Computed values

GW (G₀W₀@PBEsol) run on Na3As-type lithium phosphide finished: calculated E_gap = 1.5 eV